DFT results

* strontium niobium oxide SrNbO2 (P4/mmm, no. 123): DFT (r2SCAN) net spin moment 0.00 Bohr magnetons per atom
* calcium lanthanum aluminum arsenide Ca3LaAlAs4 (P21/c, no. 14): DFT (r2SCAN) net spin moment 0.00 Bohr magnetons per atom